Q: What does r2SCAN give for Ti5Ge3 (P6_3/mcm, No. 193)?
A: The dν/dP of the highest-wavenumber mode is 4.4 cm-1/GPa, the mode Grüneisen parameter of the highest-frequency phonon is 1.61, the smallest Gruneisen parameter of phonon modes at 50 cm-1 and above is 0.6 and the bulk modulus B is 139 GPa.